Calculated properties

Calculations on Be on B's site next to a vacancy of N in BN (F-43m) (charge -1, spin 1/2, about Cs symmetry, nucleus: N with 4 B at 1.54 to 1.56 Å, 1.54 Å from the atom with the most spin, mean of 2 alike) with r2SCAN on HSE06 geometries yield a ¹⁴N nuclear quadrupole coupling constant of 0.18 MHz and a net unpaired spin inside the atomic Voronoi polyhedron of 0.020 electrons. With r2SCAN on HSE06 geometries, we obtain for the (V_Al–Sc_Al) defect complex in 2H-AlN (charge 0, spin 3/2, about Cs symmetry, nucleus: N with 2 Al at 1.83 Å and 1 Sc at 2.00 Å, 3.23 Å from the atom with the most spin) a ¹⁴N nuclear quadrupole coupling constant of 3.47 MHz and a net unpaired spin inside the atomic Voronoi polyhedron of 0.447 electrons. With r2SCAN on HSE06 geometries, we obtain for the (F_i–Sc_Ga) defect complex in wurtzite GaN (P6_3mc, hexagonal) (charge 0, spin 1/2, about Cs symmetry, nucleus: N with 4 Ga at 1.93 to 1.96 Å, 2.77 Å from the atom with the most spin) (remark: this charge is never the stable one) a ¹⁴N nuclear quadrupole coupling constant of 0.21 MHz and a net unpaired spin inside the atomic Voronoi polyhedron of 0.080 electrons.